Computed values

Crystal, Space group, experimental value, Functional, Remark, E_f [eV/atom]
tetragonal Ba₂SiO₄, I4/mmm, Ba2SiO4 (Pnma): formation enthalpy -2287.8 kJ/mol (298 K), WC, doubtful: it includes the strain energy of another functional's geometry, -2.77
orthorhombic Mo₂RhAg, Pmmm, -, LDA, doubtful: it includes the strain energy of another functional's geometry, 0.18